First-principles data

formula & case & theory & remark & change in the electron barrier on polarization switching (pointing away from the electrode minus toward it) [eV] & change in the electron barrier on polarization switching (pointing away from the electrode minus toward it, scaled to a thick film) [eV] & effective screening length [Å] \\
\hline
a shorted capacitor of polar (Pca21) Hf0.5Zr0.5O2 (111) between Ru(0001) electrodes & 6 cation planes thick, ordered alloy, at -2% biaxial strain, hcp Ru strained to fit the film, abrupt single-domain model, polarization counted from cubic fluorite & r²SCAN+rVV10 & this method missed its lab check; includes any change in the interface's bonding & -0.23 & -0.21 & -0.026 \\